Calculated properties

crystal, symmetry, system, theory, remark, result
ZrScAg₂Ga₂, C2/m, -, r2SCAN+rVV10, -, density of states within about 0.4 eV of the Fermi level 0.627 states/eV per atom; energy of mixing from ScAgGa and ZrAgGa in the P63/mmc structure 3.769 meV/atom
VS₂, R-3m, -, rVV10, -, density of states within about 0.4 eV of the Fermi level 0.619 states/eV per atom; spin polarisation near the Fermi level 5.70 %; highest zone-centre vibration of the computed cell 403.2 cm⁻¹; largest spin moment on one atom 0.517 μB
Mg2CoZn3, R-3m, -, optB86b-vdW, -, density of states within about 0.4 eV of the Fermi level 0.482 states/eV per atom
hcp Al, -, -, DFT-LDA, -, density of states within about 0.4 eV of the Fermi level 0.422 states/eV per atom
Co₂Ni₃Cu, P4/mmm, -, GGA-PBEsol, -, density of states within about 0.4 eV of the Fermi level 1.032 states/eV per atom; spin polarisation near the Fermi level -61.37 %; highest zone-centre vibration of the computed cell 295.2 cm⁻¹; largest spin moment on one atom 1.712 μB
Sc₆Se₃Te₂O, C2/m, -, r2SCAN meta-GGA, -, density of states within about 0.4 eV of the Fermi level 0.531 states/eV per atom; highest zone-centre vibration of the computed cell 334.4 cm⁻¹; energy of mixing from Sc2SeTe and Sc2SeO in the R-3m structure 86.85 meV/atom
In5AlP4Bi2, P3m1, -, r2SCAN meta-GGA, -, density of states within about 0.4 eV of the Fermi level 0.138 states/eV per atom
SrCu2O3, Cmmm, at 10 GPa, vdW-DF-C09, -, density of states within about 0.4 eV of the Fermi level 0.305 states/eV per atom
TiRhAg₂Al₈, P422, -, GGA-PBEsol, -, density of states within about 0.4 eV of the Fermi level 0.447 states/eV per atom
Zr₈FeNi₃, P422, -, BLYP, -, density of states within about 0.4 eV of the Fermi level 1.194 states/eV per atom
Ba₂LaLuPd₄P₄, C2/m, -, GGA-PBEsol, -, density of states within about 0.4 eV of the Fermi level 0.323 states/eV per atom; shear modulus (Hill average) 37.98 GPa; Young's modulus (Hill average) 100.4 GPa; highest zone-centre vibration of the computed cell 332.5 cm⁻¹; energy of mixing from BaLaPd2P2 and BaLuPd2P2 in the P-3m1 structure 13.22 meV/atom; Poisson's ratio (Hill average) 0.322
Hf₃Au₆Zn₂Ga, Immm, -, DFT-LDA, -, density of states within about 0.4 eV of the Fermi level 0.334 states/eV per atom
Fe₈Co₂GaSn, I4/mmm, -, r2SCAN meta-GGA, -, density of states within about 0.4 eV of the Fermi level 0.620 states/eV per atom; spin polarisation near the Fermi level -50.62 %; highest zone-centre vibration of the computed cell 291.8 cm⁻¹; largest spin moment on one atom 2.941 μB; energy of mixing from Fe4CoGa and Fe4CoSn in the P4/mmm structure 7.261 meV/atom
Cd₃PbSe₄, Pm-3m, -, HSEsol, -, density of states within about 0.4 eV of the Fermi level 0.107 states/eV per atom; shear modulus (Hill average) 30.97 GPa; Young's modulus (Hill average) 80.64 GPa; highest zone-centre vibration of the computed cell 148.7 cm⁻¹; Poisson's ratio (Hill average) 0.302; longitudinal speed of sound in a polycrystal 3.805 km/s
CrMoNi8, P4/m, -, GGA-PBEsol, -, density of states within about 0.4 eV of the Fermi level 1.214 states/eV per atom; shear modulus (Hill average) 109.8 GPa; Young's modulus (Hill average) 287.6 GPa; highest zone-centre vibration of the computed cell 282.9 cm⁻¹; energy of mixing from CrNi4 and MoNi4 in the I4/m structure 4.895 meV/atom; Poisson's ratio (Hill average) 0.310
Hf4PbGeAs6, I-42m, -, DFT-LDA, -, density of states within about 0.4 eV of the Fermi level 0.383 states/eV per atom
Ti₃TaC₂, R-3m, -, GGA-PBEsol, -, density of states within about 0.4 eV of the Fermi level 0.659 states/eV per atom; shear modulus (Hill average) 52.74 GPa; Young's modulus (Hill average) 143.5 GPa; elastic constant C11 343.7 GPa; elastic constant C12 107.0 GPa; elastic constant C13 92.46 GPa
YCo2Ge2, Fmmm, -, HSE06 hybrid DFT, -, density of states within about 0.4 eV of the Fermi level 0.258 states/eV per atom
Au₆Sb₃Te₂Se, Cm, -, r2SCAN meta-GGA, -, density of states within about 0.4 eV of the Fermi level 0.400 states/eV per atom; highest zone-centre vibration of the computed cell 147.2 cm⁻¹; energy of mixing from Au2SbTe and Au2SbSe in the R3m structure 2.402 meV/atom
HfPt, P4/nmm, -, OFR2, -, density of states within about 0.4 eV of the Fermi level 0.756 states/eV per atom
Li₄Hf₂ZnIn₅, I4/mmm, -, r2SCAN meta-GGA, -, density of states within about 0.4 eV of the Fermi level 0.342 states/eV per atom; highest zone-centre vibration of the computed cell 371.5 cm⁻¹; energy of mixing from Li2HfZn3 and Li2HfIn3 in the P4/mmm structure 4.580 meV/atom
InGeBi, Cm, -, DFT-LDA, -, density of states within about 0.4 eV of the Fermi level 0.510 states/eV per atom
La6Al3ZnCd2, Cmmm, -, r2SCAN+D4+SOC, -, density of states within about 0.4 eV of the Fermi level 0.726 states/eV per atom; energy of mixing from La2AlCd and La2AlZn in the P4/mmm structure 6.091 meV/atom
W₂Mo₄Co₃Ru, Amm2, -, GGA-PBEsol, doubtful: two programs disagree under PBEsol, density of states within about 0.4 eV of the Fermi level 1.025 states/eV per atom; largest spin moment on one atom 0.798 μB
TaNb₂Si₃C₆, P3m1, -, r2SCAN meta-GGA, -, density of states within about 0.4 eV of the Fermi level 0.297 states/eV per atom
Sc₃Ti₃W₂Zn₄, I4/mmm, -, HSE06 hybrid DFT, -, density of states within about 0.4 eV of the Fermi level 0.649 states/eV per atom; spin polarisation near the Fermi level 6.92 %; largest spin moment on one atom 1.468 μB
YLu₃Al₄, Im-3m, -, r2SCAN meta-GGA, -, density of states within about 0.4 eV of the Fermi level 0.403 states/eV per atom; highest zone-centre vibration of the computed cell 290.4 cm⁻¹; energy of mixing from YAl and LuAl in the Pm-3m structure 6.944 meV/atom
Sc₆CoNi₃Zn₂, I4mm, +1.6% isotropic strain within the (001) plane, r2SCAN+rVV10, -, "density of states within about 0.4 eV of the Fermi level 0.638 states/eV per atom; energy relative to the unstrained cell 5.033 meV/atom; mean in-plane stress, positive in tension 3.042 GPa"
YAgSn, P-6m2, -, optB86b-vdW, -, density of states within about 0.4 eV of the Fermi level 0.404 states/eV per atom
HfZrMoN₃, P-6m2, -, vdW-DF3-opt1, -, density of states within about 0.4 eV of the Fermi level 0.550 states/eV per atom
CuAl, Pm-3m, -, r2SCAN+rVV10, -, density of states within about 0.4 eV of the Fermi level 0.299 states/eV per atom
Fe₄BiAs, Imma, -, DFT-LDA, -, density of states within about 0.4 eV of the Fermi level 0.711 states/eV per atom; spin polarisation near the Fermi level -32.96 %; largest spin moment on one atom 2.874 μB